Simulation summary

According to hybrid DFT (HSE06), orthorhombic CuIr3 [Cmmm, orthorhombic] (-1.2% uniaxial strain along [100]) (remark: without LO-TO splitting) has a highest-frequency Γ mode without LO–TO splitting of 234 cm^-1.

According to DD-r2SCANH, orthorhombic Cs2PdTe2 [Immm, orthorhombic] has a calculated band gap of 1.55 eV.

At the PET-OMAD-S (machine-learned potential) level, cubic CsRbV2N4 [F-43m, cubic] (-2% uniaxial strain along [110]) shows a strain energy Es of 2.336 meV atom⁻¹ and an axial stress under uniaxial loading (tensile positive) of -2.116 GPa.

According to DFT-PBEsol, hexagonal ScAgO2 [P6_3/mmc, hexagonal] has an average volume per atom of 13.6 Å^3/atom.

According to DFT (r2SCAN), Rb2NaTiOF5 [I4mm] has an ε(0) of 6.8.

According to DFT (r2SCAN), monoclinic In2AuBi3 [Cm, monoclinic] has a DOS within ~0.2 eV of EF of 0.454 states/eV per atom, a Hill-averaged shear modulus GH of 16.55 GPa, a modulus of elasticity (Hill average) of 44.82 GPa, a Poisson's ratio (Hill) of 0.354, a polycrystalline longitudinal sound velocity of 2.674 km s⁻¹ and a polycrystalline transverse sound velocity of 1.272 km s⁻¹.

At the GAM level, trigonal TaNbC [P31m, trigonal] shows a DOS within ~0.2 eV of EF of 0.391 states/eV per atom.

According to hybrid DFT (HSE06), monoclinic BaBeGeO4 [Cm, monoclinic] has a heat of formation of -2.56 eV atom⁻¹.

At the DFT-PBEsol level, rhombohedral Mg2STe [R3m, rhombohedral] (+1.5% shear strain between [1-100] and [0001]) shows a calculated smallest direct gap of 1.376 eV.

At the MACE-MPA-0 (machine-learned potential) level, Sc3Ir2Ag [Cmmm] shows a heat of formation of -0.78 eV atom⁻¹.

At the optPBE-vdW level, hexagonal LuNiGa [P-6m2, hexagonal] (on the lattice of LaNiGa) shows a DOS within ~0.2 eV of EF of 0.808 states/eV per atom, an average band velocity magnitude at EF of 4.964 10⁵ m/s and a largest atomic spin magnetic moment of 0.000 μB.

According to rVV10, BSF [Amm2] has a softest optical mode frequency at q = 0 (negative if unstable) of 92.75 cm^-1.

At the rev-vdW-DF2 level, tetragonal PtPd2Ga [P4/mmm, tetragonal] shows a calculated band gap of 0.00 eV.

According to HISS+SOC, tetragonal Ta3Nb4 [I4/mmm, tetragonal] (-2.4% biaxial strain in the (001) plane, other dimensions held) has a DOS within ~0.2 eV of EF of 1.064 states/eV per atom, a strain energy Es of 28.45 meV atom⁻¹ and a direction-averaged in-plane stress σip (positive for tension) of -11.27 GPa.

According to DFT (r2SCAN), InGa2AlSb4 [I-4] has a calculated smallest direct gap of 0.662 eV.

At the optB88-vdW level, triclinic BaAg2SiS3Se [P1, triclinic] shows a hole effective mass (harmonic mean over directions) of 0.449 mₑ.